Computed values

Within DFT-PBEsol, CdMgSe3TeZn2 (No. 8) (shear strain of +2.25% between the [010] and [001] directions) (remark: without LO-TO splitting) is found to have an ω_max(Γ) of 292 cm⁻¹.